Simulation summary

* α-quartz SiO₂ (space group P3₂21), vacancy on the silicon sublattice, charge -4, atom: O with 1 Si at 1.54 Å, 1.7 Å from the defect: HSE06 ΔSCF on r2SCAN geometries (remark: such values missed their lab check; an unsure alignment) O 1s BE shift vs. pristine crystal -6.80 eV